* trigonal Sn3SSe5 in P3m1, uniaxial strain ε = -4.5% along [0001]: PBE+D3(BJ) energy relative to the unstrained cell 5.283 meV/atom, uniaxial stress, positive in tension -1.435 GPa
* rhombohedral YInAlGaO6 in R3, -0.5% biaxial strain parallel to (0001): DFT (r2SCAN) energy relative to the unstrained cell 0.777 meV/atom, mean in-plane stress, positive in tension -2.314 GPa